First-principles data

formula & symmetry & case & theory & remark & result \\
\hline
(101) surface of α-cristobalite SiO$_{2}$ with 4.9 Q³ silanols per nm² & - & reaction O-AlMeCl* + N2O → O-AlCl(OMe)* + N2 (oxidant's insertion; following O-H* + AlMe2Cl → O-AlMeCl* + CH4; the grafted Al is bonded to one O and one OH of the surface), 1.63 nm² cell & HSE06-D3(BJ)//r2SCAN+rVV10 & - & lowest unoccupied level of the slab (after the step, with any gaseous product gone, relative to vacuum) -1.52 eV \\
atomic S on the Si-terminated NiSi2(111) surface & - & 2.0 S atoms/nm², most stable site & RPBE on rescaled rev-vdW-DF2 geometries & the same calculation in rev-vdW-DF2 missed its lab check on pure metals & adsorption energy (S taken from gaseous H2S minus H2, negative if exothermic) -0.55 eV \\
CFCCHC(CF$_{2}$)O* → CF$_{2}$CCHCCF* + O* on Al/Cu-terminated θ-CuAl$_{2}$(101) & - & - & rev-vdW-DF2 & not checked against measurements; the surface itself rearranges & reaction energy (each species adsorbed separately) -1.23 eV \\
tantalum diboride & P6/mmm & Si dopant on a B site & RPBE on r2SCAN geometries & not checked against measurements & solution energy (against bulk Si and bulk B) 3.56 eV \\
bilayer of PtSSe (S-Pt-Se from the bottom) on PtSSe (Se-Pt-S from the bottom) sliding from AcB CbA to AcB AcB stacking & - & sites lettered from the bottom, anions in capitals & rev-vdW-DF2 & not checked against measurements & lattice constant (fixed at the lone layer's) 3.628 Å \\
interstitial H near the interface of amorphous HfO2 on monolayer MoS2 & - & 0.5 Å into the amorphous HfO2 from interface 2, bonded to 1 O at charge +1, bonded to 1 S at charge -1 & HSE06+D3(BJ) & one site in one model; one charge is only metastable; this method missed its lab check & transition level above valence band of monolayer MoS2 (+1/-1) 2.99 eV; transition level below conduction band of monolayer MoS2 (+1/-1) -0.87 eV; transition level above valence band of amorphous HfO2 (+1/-1) 3.90 eV; transition level below conduction band of amorphous HfO2 (+1/-1) 1.65 eV \\
zinc-blende gallium monoarsenide & - & Te dopant on an As site adjacent to a vacancy on the Ga sublattice, net spin 1 μB at charge -1 and 0 μB at charge -2 & HISS & such values missed their lab check & relaxation energy (charge -1, from the geometry of charge -2) 0.24 eV; Huang Rhys factor (charge -1, from the geometry of charge -2) 18; effective phonon energy (charge -1, along the -1/-2 configuration coordinate) 13 meV; relaxation energy (charge -2, from the geometry of charge -1) 0.37 eV; Huang Rhys factor (charge -2, from the geometry of charge -1) 25; effective phonon energy (charge -2, along the -1/-2 configuration coordinate) 14 meV \\
gaseous Sr(O2CH)2 & - & name: bis(formato)strontium & G0W0@ωB97X-D3(BJ)//ωB97X-D3(BJ) & not checked against measurements & binding energy of occupied level 2 (counted from the highest, with levels of like energy grouped) 11.2 eV; binding energy of occupied level 3 (counted from the highest, with levels of like energy grouped) 11.7 eV; binding energy of occupied level 4 (counted from the highest, with levels of like energy grouped) 15.0 eV; binding energy of occupied level 5 (counted from the highest, with levels of like energy grouped) 15.8 eV; binding energy of occupied level 6 (counted from the highest, with levels of like energy grouped) 16.6 eV; binding energy of occupied level 7 (counted from the highest, with levels of like energy grouped) 19.8 eV \\
wurtzite gallium mononitride & - & Fe dopant on a Ga site adjacent to a Sn dopant on a Ga site, net spin 5 μB at charge +1 and 4 μB at charge 0, in a metastable form at charge 0 & r²SCAN & such values missed their lab check & relaxation energy (charge +1, from the geometry of charge 0) 0.46 eV; Huang Rhys factor (charge +1, from the geometry of charge 0) 7.2; effective phonon energy (charge +1, along the +1/0 configuration coordinate) 57 meV; relaxation energy (charge 0, from the geometry of charge +1) 0.43 eV; Huang Rhys factor (charge 0, from the geometry of charge +1) 6.9; effective phonon energy (charge 0, along the +1/0 configuration coordinate) 53 meV \\
amorphous In-Ga-Zn-O (In:Ga:Zn = 1:2:1) & - & O atom (bonded to 1 In and 2 Ga; 3.16 Å from the defect) at interstitial H (charge -1; as a hydroxyl; nearest metals Zn at 2.3 Å, Zn at 2.4 Å, Ga at 2.6 Å, Zn at 2.8 Å and Ga at 3.1 Å) & HSE06 on r2SCAN geometries & such values missed their lab check; a learned potential made the glass; metals trap two of the electrons, and in HSE06 such forms are almost never as stable as charge +1 & quadrupole coupling C_Q of ¹⁷O 4.70 MHz \\
vacuum-separated ZrO$_{2}$ (101) slab containing 6 cation planes and constructed from the tetragonal structure (space group P42/nmc) & - & indexed on a 3.6 × 3.6 × 5.2 Å cell, bare, doped with 2 Nd for Zr and 1 O vacancy per 45 Å² cell, dopants in the second cation layer & PBEsol on r2SCAN+rVV10 geometries & the same calculation in r2SCAN+rVV10 missed its lab check; the doped film is only metastable with the dopants in the middle; includes a rearrangement of a face with the dopants in the middle & segregation energy from the film's middle (negative if favorable) -0.421 eV per Nd \\
h-boron nitride & P6$_{3}$/mmc & Mg dopant on a B site adjacent to a H interstitial, at the measured lattice, charge 0, atom: N with 1 H at 1.02 Å, 2 B at 1.45 Å and 1 Mg at 2.10 Å, 1.0 Å from the defect & r2SCAN ΔSCF & such values missed their lab check & core-level N 1s binding-energy shift (relative to the perfect crystal) 0.46 eV; initial-state part of the N 1s shift (relative to the perfect crystal) 0.34 eV; final-state (screening) part of the N 1s shift (relative to the perfect crystal) 0.12 eV \\
a single Fe adatom at an A step (with a square microfacet) of Pt(111) & - & - & RPBE & - & energy at the step's foot relative to the terrace -0.906 eV \\
mixed-dimer (2×4) reconstruction of clean GaP(001) & - & reaction CBr4(g) → CBr3* + Br* (dissociative adsorption; CBr3 goes to the P atom and Br to the Ga atom) at the two atoms of one dimer (bare Ga and bare P), 2.36 nm² cell & RPBE//r2SCAN+rVV10 & not checked against measurements & adsorption energy before reaction (negative if bound) -0.02 eV; reaction energy (from the separated reactants to the product) -1.57 eV \\
the reaction CH3OH* → CH3O* + H* on Ru(10-15) precovered with 1.8 (Cp) per nm² & - & 1.69 nm² cell & r2SCAN+rVV10//rev-vdW-DF2 & the same calculation in rev-vdW-DF2 missed its lab check on clean surfaces' barriers & activation barrier from the adsorbed reactant 0.60 eV; reverse activation barrier from the separately adsorbed products 1.64 eV \\
Ni2Al3 & P-3m1 & Zn migration by the vacancy mechanism, on Ni's site, paired with a vacancy of Ni & r²SCAN & not checked against measurements; an upper bound; activation energies built on it missed their lab check & migration barrier (within the (001) plane) 2.96 eV; upper bound on the migration barrier (in all three dimensions) 2.99 eV; top of the highest hop in which the guest moves (above the lowest guest-vacancy pair) 1.69 eV \\